According to r2SCAN, FeCr$_{3}$N$_{2}$ (#129) (remark: the magnetic order is undecided) has a net magnetic moment of 0.00 μB per atom. According to r2SCAN, BaTi$_{15}$C$_{12}$O$_{6}$ (#193) has a volume of 11.5 Å³ per atom. According to HSE06, TlY$_{3}$O$_{6}$ (#206) has a formation energy of -2.91 eV per atom. According to r2SCAN+rVV10, the (010) surface of NiSi3 (P21/m) (no spin) has a surface energy of 1.30 J/m². According to r2SCAN+U, Ti10O13 (C2/m) has a density of 4.61 g/cm³ and an energy above competing phases of 34 meV/atom. According to r2SCAN, Sr$_{7}$Ir$_{4}$O$_{15}$ (#155) has a net magnetic moment of 0.00 μB per atom. According to r2SCAN, AgTiTe$_{2}$ (#156) has a density of 6.30 g/cm³, an energy above competing phases of 142 meV/atom and a cohesive energy of 3.50 eV/atom. At the r2SCAN+rVV10 level, NiSc$_{7}$I$_{12}$ (#148) shows a density of 4.92 g/cm³, an energy above competing phases of -9 meV/atom and a cohesive energy of 3.86 eV/atom.